Computed values

The point defect Cd_Zr in monoclinic zirconium oxide (space group P2_1/c, No. 14) (1 in 8) was studied in optB86b-vdW (remark: doubtful: it includes the strain energy of another functional's geometry), where its substitution energy equals 11.1 eV. The point defect As_S (site 1 of 3) in S5Se3Sn3W (space group Cm, No. 8) (1 in 10) was studied in DFT-HSE06, where its substitution energy equals 1.1 eV. Within DFT-PBEsol, Ta substituting for Nb in HfNb2Mo3 (space group P4/mmm) (1 in 8) is found to have a substitution energy of -0.1 eV. The point defect Ir_Ti (3-fold site) in C5Ti8 (space group R-3m, No. 166) (1 in 16) was studied in DFT-PBEsol, where its substitution energy equals 0.8 eV. Within DFT-r2SCAN, the point defect Mn_Nb in Au2Nb (space group P6/mmm, No. 191) (1 in 9) (remark: doubtful) is found to have a substitution energy of 0.3 eV. The point defect N_C (next to 4 Si) in C4HfSi2W (space group P3m1, No. 156) (1 in 16) was studied in DFT-HSE06 (remark: doubtful: it includes the strain energy of another functional's geometry), where its substitution energy equals -1.1 eV. Within TM, S substituting for C (site 2 of 5) in 15R-SiC (space group R3m) (1 in 35) (remark: doubtful: it includes the strain energy of another functional's geometry) is found to have a substitution energy of 3.4 eV. Within PET-OMat-S (machine-learned potential), the point defect Ge_Al (next to 6 Al, 4 Ni and 4 Ru) in Al3NiRhRu (space group P4mm, No. 99) (1 in 12) is found to have a substitution energy of 0.9 eV. Al substituting for B (site 2 of 2) in InGa2B2As5 (space group R3m) (1 in 8) was studied in PET-OMat-S (machine-learned potential), where its substitution energy equals -2.0 eV. Within DFT-PBEsol, As substituting for Si in MoNi2Si2 (space group P4/mbm) (1 in 12) is found to have a substitution energy of 1.3 eV. Within DFT-HSE06, Al substituting for Ge (site 3 of 10) in Ge10Si5C (space group Pm) (1 in 20) is found to have a substitution energy of 0.0 eV. The point defect Si_Ga (site 3 of 6) in As5Ga6P (space group Pm, No. 6) (1 in 12) was studied in DFT-r2SCAN (remark: doubtful), where its substitution energy equals 1.6 eV. The point defect Mo_Nb in C4NbTa2V (space group R-3m, No. 166) (1 in 4) was studied in DFT-r2SCAN, where its substitution energy equals 1.4 eV. Within SOGGA11, S substituting for Se (site 8 of 8) in In5Ga3Se8 (space group Pm) (1 in 16) (remark: doubtful: it includes the strain energy of another functional's geometry) is found to have a substitution energy of -0.1 eV. Within r2SCAN+D3(BJ), the point defect Se_O (next to 1 Ge and 1 Hf) in Ge2HfO9Sr3 (space group P-3m1, No. 164) (1 in 27) is found to have a substitution energy of 6.1 eV. P substituting for N in Ta3Zn2N (space group P4132) (1 in 4) was studied in PET-OMAD-S (machine-learned potential), where its substitution energy equals 2.4 eV. The point defect Cr_V in S2Se2SnV (space group P-3m1, No. 164) (1 in 4) was studied in MS0 (remark: doubtful: it includes the strain energy of another functional's geometry), where its substitution energy equals 0.5 eV. Within PET-OMat-S (machine-learned potential), Rh substituting for Si in SiC2N4 (space group Pn-3m) (1 in 8) is found to have a substitution energy of 7.2 eV. Within r2SCAN+rVV10, the point defect Ni_V in scheelite-type scandium vanadate (space group I4_1/a, No. 88) (1 in 4) is found to have a substitution energy of 9.1 eV. Within DFT-HSE06, Mo substituting for Bi in La2BiO2 (space group I4/mmm) (1 in 5) is found to have a substitution energy of 4.0 eV. Within r2SCAN+SOC, the point defect In_Ti in beta-AuTi3 (space group Pm-3n, No. 223) (1 in 24) is found to have a substitution energy of 0.7 eV. Within PET-MAD-S 1.6 (machine-learned potential), the point defect Y_Au in δ-AuSn (1 in 16) is found to have a substitution energy of -0.4 eV. Within rVV10, the point defect Si_Al (13-fold site) in Al16Pt7Ti6 (space group Fm-3m, No. 225) (1 in 16) (remark: doubtful: it includes the strain energy of another functional's geometry) is found to have a substitution energy of 1.3 eV. Pb substituting for Ni in NiSi2 (space group Fm-3m) (1 in 16) was studied in MACE-MPA-0 (machine-learned potential), where its substitution energy equals 5.5 eV. The point defect Sr_Ca in CaLaP2Pd5 (space group P4/mmm, No. 123) (1 in 4) was studied in r2SCAN+SOC (remark: doubtful: it includes the strain energy of another functional's geometry), where its substitution energy equals 0.6 eV. Bi substituting for Sn in Mg4HfSnO8 (space group F-43m) (1 in 4) was studied in r2SCAN+D3(BJ), where its substitution energy equals 2.7 eV. As substituting for Se in InSbSe2 (space group R-3m) (1 in 14) was studied in DFT-PBEsol, where its substitution energy equals 0.6 eV. Within SevenNet-0 (machine-learned potential), the point defect Si_C in BCRhY (space group P4/nmm, No. 129) (1 in 8) is found to have a substitution energy of 0.3 eV. Within DFT-r2SCAN, the point defect Sn_Ge in GePd7 (space group Fm-3m, No. 225) (1 in 4) is found to have a substitution energy of -0.6 eV. The point defect Sn_Pb in AlNbO6Pb2 (space group Fm-3m, No. 225) (1 in 8) was studied in DFT-HSE06, where its substitution energy equals 0.4 eV. The point defect Al_Ge in CGeHf3N (space group P-3m1, No. 164) (1 in 6) was studied in SevenNet-0 (machine-learned potential), where its substitution energy equals 0.4 eV. Within DFT-HSE06, the point defect Zn_Al in aluminium selenide (space group I4_1md, No. 109) (1 in 16) (remark: doubtful: it includes the strain energy of another functional's geometry) is found to have a substitution energy of 2.1 eV.